DFT results

PET-OMAD-S (machine-learned potential) run on SrMg3O4 (Cmmm) (remark: without LO-TO splitting) finished: top optical phonon = 574 cm⁻¹
PET-OMat-S (machine-learned potential) run on KAu2SbSe4 (I-42m), at the lattice parameters of KAg2SbSe4 (remark: without LO-TO splitting) finished: top optical phonon = 191 cm⁻¹
r²SCAN run on Cu4TiTe4 (I-42m), at p = 4 GPa (remark: without LO-TO splitting) finished: top optical phonon = 297 cm⁻¹
SevenNet-l3i5 (machine-learned potential) run on Nb5Al (Cmmm) (remark: without LO-TO splitting) finished: top optical phonon = 327 cm⁻¹
r²SCAN run on AlBN2 (P-4m2), at p = 5 GPa (remark: without LO-TO splitting) finished: top optical phonon = 1104 cm⁻¹
PET-OMAD-S (machine-learned potential) run on Na2Li2CaP2 (R-3m) (remark: without LO-TO splitting) finished: top optical phonon = 407 cm⁻¹
GGA-PBEsol run on NaAgMgSiTe4 (I-4) (remark: without LO-TO splitting) finished: top optical phonon = 349 cm⁻¹
LDA run on RbPCl6 (C2/m) (remark: without LO-TO splitting) finished: top optical phonon = 454 cm⁻¹
LDA run on Ca2AgCd (Fm-3m) (remark: without LO-TO splitting) finished: top optical phonon = 206 cm⁻¹
LDA run on CuHg2AlSe4 (I-4) (remark: without LO-TO splitting) finished: top optical phonon = 355 cm⁻¹
HSE run on ZnAl2SiN4 (I-42m) (remark: without LO-TO splitting) finished: top optical phonon = 841 cm⁻¹
GGA-PBEsol run on CaOsO4 (I41/a) (remark: without LO-TO splitting) finished: top optical phonon = 844 cm⁻¹